DFT (PBE) run on Li₄WO₅ [No. 2] finished: net spin moment = 0.00 μB/atom
DFT (PBE) run on ZrTaSe₃ [No. 182] finished: V/N = 22.3 Å³ per atom
r2SCAN+rVV10 run on RbCuBr₃ [No. 140] finished: V/N = 27.9 Å³ per atom
r2SCAN meta-GGA run on boron nitride [No. 44] finished: mass density = 1.28 g/cm³, decomposition energy (negative if stable) = 84 meV per atom, energy of cohesion = 6.79 eV/atom; vs lab value: BN (phase not stated): density = 2.27 g/cm³ (theoretical density), cohesive energy = 6.68 eV per atom (heats of formation)